Computed values

an O vacancy in a stack of orthorhombic Hf0.5Zr0.5O2 between TiN(111) electrodes, 8.6 Å from the electrode's outer plane at interface 2, in the orthorhombic Hf0.5Zr0.5O2, at a site bonded to 2 Hf + 1 Zr, 6.3×10¹³ per cm² by HSE06 hybrid DFT (remark: one site in one model; includes a false magnetism of the electrode; not checked against measurements) -> E_f at the electrode's E_F (O2 molecule reference) 6.42 eV, ΔE_scav for O from this site to an interstitial position in the bulk-like part of the electrode (< 0 favourable) 7.71 eV, gettering energy of this site's O at pre-existing N vacancies in the electrode (negative = favorable) 2.05 eV, energy change on moving this site's O atom to the closer interface (negative if energetically favorable) 0.93 eV
O vacancy (V_O) in an MIM stack of amorphous Al2O3 with TaN(001) electrodes, 4.8 more O atoms/nm², interface 1, a-Al2O3 side, 9.5 Å from the electrode's surface plane, site bonded to 2 Al, 8.0×10¹³ /cm² by r2SCAN meta-GGA (remark: one site in one model; includes a wider rearrangement of the stack; not checked against measurements) -> E_f at the electrode's E_F (O2 molecule reference) 6.06 eV, ΔE_scav for O from this site to an interstitial position in the bulk-like part of the electrode (< 0 favourable) 5.07 eV, energy change on moving this site's O atom to the closer interface (negative if energetically favorable) 3.17 eV